Computed values

Formula	Symmetry	Case	Theory	Remark	Result
cinnabar-type HgSe	P3221	-	r2SCAN+SOC	The undoped crystal's own electrons and holes change the coefficient by 10 μV/K or more up to 10¹⁸ per cm³ at 900 K, and the second set's often at heavier doping and lower temperature too. Those values hang on the gap, and on giving electrons and holes the same relaxation time. r2SCAN usually makes a gap too narrow. HSE06 gives these bands a gap of 1.40 eV	intrinsic electrical conductivity divided by the relaxation time at 600 K 0.00040 ×10¹⁸ per Ω m s; intrinsic electrical conductivity divided by the relaxation time at 900 K 0.019 ×10¹⁸ per Ω m s
double perovskite Ca2InOsO6	-	absolute temperature 600 K	DFT-r2SCAN	-	3rd-order/2nd-order force ratio in percent for thermal displacements with classical statistics 22; four-phonon scattering as a percentage of all scattering of heat-carrying phonons 16; coherence contribution to lattice thermal conductivity in percent 24